Calculated properties

When an added Mg atom (bonded to 3 O at 1.94 to 2.02 Å and 1 As at 2.48 Å; 0.2 Å into the amorphous Al2O3 from the interface) at a Ga dangling bond (backed by two As and one O) with Mg in place of the Ga (charge +2; 0.2 Å into the amorphous Al2O3 from the interface) in a stack of Al2O3 on Ga-terminated GaAs(001) is calculated with r2SCAN ΔSCF on HSE06 geometries (remark: atoms' shifts narrowly missed their lab check; one small model of the interface; includes a wider rearrangement of the stack; atoms move off their sites; the defect has rebonded away from its first site), the magnesium 2p core-electron binding energy (ref. GaAs VBM, single-line experimental calibration) is 49.95 eV.